A (11-20)-oriented surface of trigonal TiTa2WN4 in P3m1, No. 156 (5.8 Å slab) was studied in HSE, where its density of states within about 0.2 eV of the Fermi level equals 0.438 states/eV per atom.

A neutral Pd vacancy defect (12-fold site) in tetragonal Y2Pd6B in P4/mmm, No. 123 (supercell size: 36 atoms) was studied in r²SCAN, where its density of states within about 0.4 eV of the Fermi level equals 0.343 states/eV per atom.

Within HSE, a (010)-oriented surface of monoclinic Ta2SnO6 in C2/m, No. 12 (3.8 Å slab) is found to have a calculated band gap of 2.99 eV.

A Sn dopant on a Ta site (3-fold site) in hexagonal perovskite Ba5Ta4O15 (on 1 of 4 sublattice sites) was studied in DD-r²SCANH, where its calculated widest gap near the Fermi level equals 2.805 eV, its calculated gap between filled and empty levels equals 0.000 eV, its net spin moment of the cell equals 1 μB and its largest spin moment on one atom equals 0.325 μB. When undoped Ba5Ta4O15 (hexagonal layered perovskite, P-3m1) is measured, the optical gap is 3.97 eV (powder, 298 K, UV-vis diffuse reflectance).

A (100)-oriented surface of orthorhombic Nb2WTiO8 in Cmmm, No. 65 (10.2 Å slab) was studied in GGA-PBEsol, where its density of states within about 0.2 eV of the Fermi level equals 0.452 states/eV per atom.

Within rVV10, a sheet of Bi2STeI2 in Pm (2 layers) (remark: doubtful) is found to have an electron affinity of 5.26 eV.

A (110)-oriented surface of orthorhombic Mg3ZrPt2 in Pmc21, No. 26 (3.7 Å slab) was studied in r²SCAN, where its mean distance to the nearest neighbour equals 2.609 Å, its distance between the film's outermost nuclei equals 2.810 Å and its shortest distance between two atoms equals 2.556 Å.

A (010)-oriented surface of orthorhombic ordered Sc0.8Ga0.2N in Immm, No. 71 (8.9 Å slab) was studied in SCAN+rVV10, where its ionization potential equals 4.03 eV.